Calculated properties

tetragonal LaRh2Ti2 [I4/mmm], La_Ti^×, 25-site supercell | r2SCAN+SOC | DOS near EF (about ±0.4 eV) 0.856 states/eV per atom
triclinic C6Nb4TaTi [P1], V_C^× (next to 4 Nb and 2 Ta), 36-site supercell | PBEsol | DOS near EF (about ±0.4 eV) 0.337 states/eV per atom
monoclinic Al6CuNiPt2 [Cm], Au_Pt (next to 8 Al, 2 Cu and 1 Pt), 1-in-6 replacement | r2SCAN | DOS near EF (about ±0.4 eV) 0.191 states/eV per atom
hexagonal Ca3N [P63/mcm], O_N, 1-in-6 replacement | SG4 | DOS near EF (about ±0.4 eV) 0.593 states/eV per atom
ZrTiMoCu [F-43m], Hf substituting for Ti, 1 in 8 | optB88-vdW | DOS near EF (about ±0.4 eV) 0.769 states/eV per atom
tetragonal Mo2TaTi [P4/mmm], vanadium-on-tantalum substitution, 1-in-8 replacement | PBEsol | DOS near EF (about ±0.4 eV) 1.161 states/eV per atom
tetragonal Pd9TiY2 [P4/mmm], V_Pd^× (site 4 of 4), 24-site supercell | LDA | DOS near EF (about ±0.4 eV) 0.413 states/eV per atom
trigonal Co5IrNi4 [P3m1], Pd_Ni (site 2 of 4), 25% Pd doping | WC | DOS near EF (about ±0.4 eV) 1.150 states/eV per atom | spin polarization near the Fermi level -44.88 % | net spin magnetic moment per cell 10.79 Bohr magnetons | highest spin moment of any atom 1.789 Bohr magnetons
β-AuTi3, Ru_Ti, 1-in-24 replacement | r2SCAN+rVV10 | DOS near EF (about ±0.4 eV) 0.896 states/eV per atom
Sc3FeSi3 [C2/m] | HSE06 | DOS near EF (about ±0.4 eV) 0.419 states/eV per atom
Fe2Pd6Au [Fmmm], neutral H interstitial, 27-atom cell | BLYP | DOS near EF (about ±0.4 eV) 0.769 states/eV per atom | spin polarization near the Fermi level -52.32 % | net spin magnetic moment per cell 24.34 Bohr magnetons | highest spin moment of any atom 3.236 Bohr magnetons
orthorhombic Au2Nb [Cmcm], Pt_Au, 1-in-24 replacement | PBEsol | DOS near EF (about ±0.4 eV) 0.618 states/eV per atom
hexagonal In2Pt3 [P63/mmc], Cu_Pt, 1-in-24 replacement | r2SCAN | DOS near EF (about ±0.4 eV) 0.217 states/eV per atom
Ba3ScSn2O9 [P-3m1] | HSE06 | DOS near EF (about ±0.4 eV) 0.528 states/eV per atom
hexagonal CaCu2Si [P63/mmc] | HSE06 (remark: doubtful) | DOS near EF (about ±0.4 eV) 0.242 states/eV per atom
orthorhombic MoSiV2 [Ama2], v_Mo^×, 32-site supercell | PBEsol | DOS near EF (about ±0.4 eV) 0.799 states/eV per atom
BaAg3Sb2 [C2/m] | SCAN+rVV10 | DOS near EF (about ±0.4 eV) 0.234 states/eV per atom
trigonal La6RhSb2 [P31m] | HSE06 | DOS near EF (about ±0.4 eV) 0.943 states/eV per atom
rhombohedral Hf3N5TiV [R3m], v_V^×, 40-site supercell | r2SCAN+D3(BJ) | DOS near EF (about ±0.4 eV) 0.378 states/eV per atom
hexagonal Ni5Si3 [P63/mcm], V_Si^×, 32-site supercell | r2SCAN (remark: doubtful: the average over energy may be far from the value at the Fermi level itself, and can even change the other way) | DOS near EF (about ±0.4 eV) 0.384 states/eV per atom
1T-ZrTe2 [P-3m1], Na substituting for Zr, 1 in 9 | HSE06+D3(BJ) | DOS near EF (about ±0.4 eV) 0.281 states/eV per atom
hexagonal Rh3W [P63/mmc], Ir_Rh, 1-in-18 replacement | HSE03 (remark: doubtful: the average over energy may be far from the value at the Fermi level itself, and can even change the other way) | DOS near EF (about ±0.4 eV) 0.591 states/eV per atom
rhombohedral Mo6Ta [R-3], Nb_Ta, 1-in-5 replacement | PBEsol | DOS near EF (about ±0.4 eV) 0.555 states/eV per atom
CaLa2Bi9 [P4/mmm], neutral H interstitial, 24-atom cell | HSEsol | DOS near EF (about ±0.4 eV) 0.454 states/eV per atom